| Formula | Space group | Case | Theory | Remark | Result |
|---|---|---|---|---|---|
| α-quartz SiO2 | P3221 | Hf on Si's site next to P on Si's site, charge +1, C1 symmetry | r2SCAN meta-GGA | - | mean P–O distance (defect P to 4 O neighbours) 1.530 Å; net integrated spin magnetization 0 μ_B |
| reaction Ti(CH3NCH2)(N(CH3)2)2(Cp)* → Ti(N(CH3)2)2(Cp)* + CH3NCH2* on Al-terminated Al3Ti(110) | - | - | r2SCAN+rVV10//rev-vdW-DF2 | this method puts whole depositions too far uphill; may include the slab's own magnetism | reaction energy with each species adsorbed separately -1.02 eV |